DFT results

TiSi2 (Cmcm), P migration by the interstitial mechanism, at rest P takes a site of Si and pushes that atom out / r2SCAN meta-GGA (remark: not checked against measurements; the lowest interstitial has a host atom off its site, which may take a high barrier to reach; in the undisturbed crystal it would dissolve less, bind to vacancies more strongly and perhaps move faster; a lower path may have been missed; reaching this path from the most stable site may cost more) / migration barrier for diffusion within the (010) plane (without zero-point energy): 1.40 eV / migration barrier for diffusion within the (010) plane (with zero-point energy): 1.39 eV